Calculated properties

Formula  Case  Theory  Remark  Result
Ti(NMe2)4 adsorbed on fluorinated bixbyite Y2O3(111), with 3.1 bridging F per nm²  coverage 0.52 × 10¹⁴ cm⁻², molecular state  ωB97M-V//r²SCAN+rVV10  not checked against measurements  ΔE_ads (negative means binding) -2.10 eV
ligand-transfer intermediate in the gas-phase reaction WO2Cl2 + BBr3 → WO2BrCl + BBr2Cl  S = 0, new bonds formed and old bonds not yet broken  ωB97X-D3(BJ)  -  W-Cl internuclear distance for the bond broken in going from reactants to products 2.57 angstrom; MBO of the W–Cl bond that breaks in the reaction 0.47; B-Br internuclear distance for the bond broken in going from reactants to products 2.13 angstrom; MBO of the B–Br bond that breaks in the reaction 0.77; tungsten–bromine distance for the bond that the reaction forms 2.57 angstrom; bond order (Mayer) of the W–Br bond formed on going from reactants to products 0.66